Calculated properties

Q: What does r2SCAN+rVV10 give for AgBiTe2 (space group R-3m, no. 166)?
A: The G-modulus is 21 GPa and the Young's modulus is 57 GPa.

Task: estimate the r2SCAN+rVV10 result for PdCrO4 (space group Cmcm, no. 63).
Answer: G-modulus 16 GPa and Young's modulus 43 GPa

Q: What does r²SCAN give for GdTa2B6 (space group P63/mmc, no. 194)?
A: The G-modulus is 223 GPa and the Young's modulus is 509 GPa.

Q: What does r²SCAN give for MgZr2Hg3 (space group P4/mmm)?
A: The G-modulus is 32 GPa and the Young's modulus is 85 GPa.

Task: estimate the GGA-PBE result for Ta6AuSn (space group Pm-3, no. 200).
Answer: G-modulus 35 GPa and Young's modulus 98 GPa

Task: estimate the r²SCAN result for TaRhP (space group Pnma, no. 62).
Answer: G-modulus 81.3 GPa and Young's modulus 221 GPa

Task: estimate the r2SCAN+rVV10 result for MnPdTe (space group P4/nmm, no. 129).
Answer: G-modulus 21 GPa and Young's modulus 59 GPa

Task: estimate the r2SCAN+rVV10 result for KTaN2 (space group I-42d, no. 122).
Answer: G-modulus 28 GPa and Young's modulus 74 GPa

Task: estimate the r²SCAN result for Ni2VSi (space group I4/mmm, no. 139).
Answer: G-modulus 52 GPa and Young's modulus 143 GPa

Q: What does r²SCAN give for Ti3MoSi8 (space group C222, no. 21)?
A: The G-modulus is 130.7 GPa and the Young's modulus is 310 GPa.

Q: What does r2SCAN+rVV10 give for PdGeS (space group P213, no. 198)?
A: The G-modulus is 66 GPa and the Young's modulus is 168 GPa.

Task: estimate the GGA-PBE result for TmPd3In2 (space group P-3m1, no. 164).
Answer: G-modulus 29 GPa and Young's modulus 80 GPa

Q: What does r²SCAN give for Zr2TiB6 (space group P6/mmm)?
A: The G-modulus is 243.9 GPa and the Young's modulus is 551 GPa.

Task: estimate the GGA-PBE result for MnCr3N4 (space group P-6m2, no. 187).
Answer: G-modulus 198 GPa and Young's modulus 490 GPa

Task: estimate the r²SCAN result for petedunnite (CaZnSi2O6) (space group C2/c).
Answer: G-modulus 62 GPa and Young's modulus 158 GPa

Q: What does r²SCAN give for YSbO4 (space group P2/c, no. 13)?
A: The G-modulus is 71 GPa and the Young's modulus is 179 GPa.

Q: What does r²SCAN give for VMnOsGe (space group F-43m, no. 216)?
A: The G-modulus is 119 GPa and the Young's modulus is 312 GPa.

Task: estimate the r2SCAN+rVV10 result for C3Sb (space group P-3m1, no. 164).
Answer: G-modulus 50 GPa and Young's modulus 121 GPa

Task: estimate the r²SCAN result for NiPdAs (space group P-62m).
Answer: G-modulus 26 GPa and Young's modulus 75 GPa

Q: What does r²SCAN give for Rh2BiSb (space group P21/m, no. 11)?
A: The G-modulus is 48 GPa and the Young's modulus is 128 GPa.

Task: estimate the r²SCAN result for NdThOs3Si3 (space group P4/nmm, no. 129).
Answer: G-modulus 71.2 GPa and Young's modulus 180 GPa

Task: estimate the r²SCAN result for ZnSn2Sb2 (space group P-3m1).
Answer: G-modulus 14 GPa and Young's modulus 38 GPa

Q: What does r²SCAN give for Ti9Be8Si4Te3 (space group P-62m, no. 189)?
A: The G-modulus is 82 GPa and the Young's modulus is 202 GPa.

Q: What does r²SCAN give for NiCuSi (space group P63/mmc, no. 194)?
A: The G-modulus is 56.4 GPa and the Young's modulus is 154 GPa.

Q: What does r²SCAN give for Ti2Ni3Ga (space group P-3m1, no. 164)?
A: The G-modulus is 68 GPa and the Young's modulus is 181 GPa.

Q: What does r²SCAN give for NiGa2 (space group Fm-3m, no. 225) (NM calculation)?
A: The G-modulus is 43 GPa and the Young's modulus is 115 GPa.

Task: estimate the r²SCAN result for tetragonal PdO (NM calculation).
Answer: G-modulus 36 GPa and Young's modulus 102 GPa

Q: What does r2SCAN+rVV10 give for ScAuSi (space group P-6m2)?
A: The G-modulus is 76 GPa and the Young's modulus is 191 GPa.

Q: What does r²SCAN give for LuPtAs (space group P63/mmc, no. 194)?
A: The G-modulus is 36 GPa and the Young's modulus is 100 GPa.

Task: estimate the r2SCAN+U result for Fr2CdNiF6 (space group Fm-3m, no. 225).
Answer: G-modulus 34 GPa and Young's modulus 89 GPa

Q: What does r2SCAN+U give for Mn5H2F8 (space group I41md)?
A: The G-modulus is 28 GPa and the Young's modulus is 75 GPa.

Q: What does r2SCAN+rVV10 give for CsHgAs (space group P63/mmc, no. 194)?
A: The G-modulus is 17 GPa and the Young's modulus is 44 GPa.